Simulation summary

With revTPSS, we obtain for Sc4ZrN4 (space group C2/m) a net magnetic moment of 0.00 μB per atom.

With r²SCAN, we obtain for Lu2Hf2WSi4 (space group Pnma, orthorhombic) a net magnetic moment of 0.00 μB per atom.

Calculations on Ga5AlSb5As (space group P3m1, trigonal) with r2SCAN+rVV10 yield a net magnetic moment of 0.00 μB per atom.

Calculations on TiMo2In2C2 (space group P3m1, trigonal) with r²SCAN yield a net magnetic moment of 0.00 μB per atom.